First-principles data

gas-phase dissociative electron attachment e⁻ + iPrNH2 → CH3CH(CH2)NH2⁻ + H, parent molecule: isopropylamine | PBE0-D3(BJ)//ωB97X-D3(BJ) (remark: not checked against measurements) | 0 K thermochemical limit for the reaction: 4.03 eV
diamond cubic Si (space group Fd-3m), Co on Si's site, charge -1, spin 1, about Cs symmetry, nucleus: Si with 4 Si at 2.34 to 2.36 Å, 3.9 Å from the atom with the most spin | HSE (remark: the isotropic part lacks core polarization) | eigenvalue of A(²⁹Si) closest to zero: -8.36 MHz | ²⁹Si principal hyperfine coupling constant (intermediate in magnitude): -8.70 MHz | largest-magnitude principal component of A(²⁹Si): -12.3 MHz
amorphous InGaZnO4 of low density (5.53 g/cm³), O atom (neighbours In at 2.09 Å (which has 6 O), In at 2.09 Å (6 O), In at 2.16 Å (6 O)), defect-free, quenched sample 3 | LAK ΔSCF on r²SCAN geometries (remark: not checked against measurements; a learned potential made the glass) | ΔBE(O 1s) relative to the O mean in the defect-free film: -0.68 eV
diamond-cubic germanium, nitrogen–vacancy pair (NGe–VGe), at the measured lattice, charge -3, atom: N with 3 Ge at 1.95 to 1.96 Å, part of the defect | r²SCAN | ground-state Bader charge of N: -1.38 e
(001)-oriented polar orthorhombic Hf0.5Zr0.5O2 (space group Pca2_1) between short-circuited hafnium-terminated HfN(111) electrodes, film thickness 8 cation planes, ordered cation arrangement, misfit strain taken up by rock-salt HfN, sharp interfaces, no domain walls, P measured from cubic fluorite | HSE06 band edges on the r²SCAN+rVV10 line-up (remark: this method missed its lab check; the electrode is strained by up to 5.3%; the film became distorted at an interface) | electron Schottky barrier height with polarization pointing away from the interface: 1.29 eV | electron barrier Φe at the interface with positive bound polarization charge: 0.95 eV | EF − EV at the interface that the polarisation points away from: 4.45 eV | hole injection barrier at the electrode to which the polarization points: 4.79 eV
anatase-type TiO2 doped with 1 Ti-site Y and 1 O-site F per 8 formula units, most stable ordering identified (P1), optimized at zero stress, undistorted anatase axes labeled so that a ≤ b, single-domain state at 0 K and fixed strain | GGA-PBEsol (remark: the same calculation in r2SCAN+rVV10 missed its lab check; a very soft mode makes the permittivity uncertain along one axis; functionals disagree over twofold along one direction; functionals give different space groups; the cell is polar, so this may be a frozen ferroelectric's response) | ⟨εs⟩: 159 | εa(0): 46.4 | static relative permittivity along the b axis: 405 | static permittivity εc: 25.3
wurtzite zinc oxide, zinc-site manganese (MnZn), charge +1, spin 2, about Cs symmetry, nucleus: O with 1 Mn at 1.89 Å and 3 Zn at 2.00 to 2.06 Å, 1.89 Å from the atom with the most spin, mean of 2 alike | r²SCAN on HSE06 geometries (remark: in a test radical the isotropic part was over 25% off the all-electron value) | isotropic part of the ¹⁷O hyperfine tensor: -8.72 MHz | A_dip(¹⁷O) (A∥ = A_iso + 2A_dip): 3.22 MHz
clean Ru(0001), surface Ru atom (bonded to 9 Ru, and to Si of the adsorbate; level with the adsorbate-free surface's top heavy atom; one of 3 alike) beside reacted SiCl2 (split into ClSi (on Ru) and Cl (on Ru)), adsorbed at a surface density of 0.99 × 10¹⁴ per cm² | RPBE ΔSCF on r²SCAN+rVV10 geometries (remark: its lab check passed, but had no case like this; other products may be lower) | Ru 3d5/2 core-level binding energy (CLBE, Fermi-level reference, aligned to one measured peak): 279.60 eV | Ru 3d5/2 BE shift from the substrate signal: -0.40 eV
CoSi2 (space group Fm-3m), (210) surface, outer planes as cut: Co/Si2/Co/Si2 at depths of 0.0/0.6/1.2/1.8 Å | optB88-vdW//rev-vdW-DF2 (remark: not checked against measurements) | work function: 4.65 eV; vs experiment: CoSi2 (Fm-3m): work function = 4.55 eV (polycrystal)
CH3NH2/Cu(111) | optB88-vdW//rev-vdW-DF2 (remark: the same calculation in rev-vdW-DF2 missed its lab check on binding energies) | harmonic Gibbs free energy of adsorption at 10 Pa and 200 °C: 0.36 eV | harmonic Gibbs free energy of adsorption at 10 Pa and 300 °C: 0.60 eV | harmonic Gibbs free energy of adsorption at 10 Pa and 400 °C: 0.83 eV
the reaction Mo(N(CH3)2)3* → Mo(N(CH3)2)2* + N(CH3)2* on Mo(321) | rev-vdW-DF2 | Mo-N separation at the saddle point for the dissociating bond: 2.71 angstrom | magnitude of the imaginary frequency at the transition state in the rigid-slab approximation: 57 cm^-1 | net charge on the adsorbate at the saddle point (Bader partitioning): -0.92 e | ΔZPE‡ (forward): -0.03 eV
free-standing (001) slab of polar orthorhombic (Pca21) HfO2 with 3 cation layers, c-axis polarization, per 26 Å² cell: 1 extra F⁻ on the positive side, 1 F in place of O on the negative side | r²SCAN+rVV10 (remark: the same calculation in HSE06 missed its lab check; the k-mesh can miss a band edge) | bulk-referenced IP on the positive side of the polarization: 6.91 eV | ionization energy from the bulk VBM at the negative polar surface: 8.28 eV
aqueous-phase [Ga(SO3)(H2O)5]+, octahedral, singlet, ligand bound by 1 O; ligand, in any protonation state: sulfite | ωB97M-V/SMD//B3LYP-D4 with no outer waters | IAO-derived charge on the gallium atom: 1.32 e | SO3 ligand charge (IAO): -1.28 e | average IAO charge per water ligand: 0.19 e | intrinsic atomic orbital (IAO) charge of the most positive hydrogen: 0.452 e
Sc-doped rocksalt GaN with 37.5% of the cation sites substituted, no applied stress, one SQS realization with cell contents Ga30Sc18N48 | r²SCAN+rVV10 | Q_Bader(Ga), mean: 1.70 e | Q_Bader(Sc), mean: 1.92 e | Q_Bader(N), mean: -1.78 e
quartz (silica) (space group P3221), gallium–nitrogen defect pair (GaSi–NO), charge -1, spin 1/2, about C1 symmetry, nucleus: N with 1 Si at 1.69 Å and 1 Ga at 1.87 Å, part of the defect and with the most spin | HSE | ¹⁴N Fermi contact hyperfine constant: 22.9 MHz | ¹⁴N dipolar HFCC A_dip (A∥ = A_iso + 2A_dip): 40.0 MHz | ¹⁴N nuclear quadrupole coupling constant: 5.65 MHz | EFG asymmetry (Vxx − Vyy)/Vzz: 0.44 | Voronoi atomic spin population ρ: 0.905 electrons | l = 0 projected spin population in the atom's PAW sphere: 0.019 electrons
gas-phase ion-pair formation e⁻ + InBr3(thf) → InBr3⁻ + THF⁺ + e⁻, thf: tetrahydrofuran | PBE0-D3(BJ)//ωB97X-D3(BJ) (remark: not checked against measurements) | 0 K thermochemical limit for the reaction: 7.64 eV